Computed values

## Y$_2$NiRhAl$_4$ (space group Amm2)
DFT-r2SCAN results
ε$_1$ at 633 nm: -1.3
imaginary part of the relative permittivity at 633 nm: 17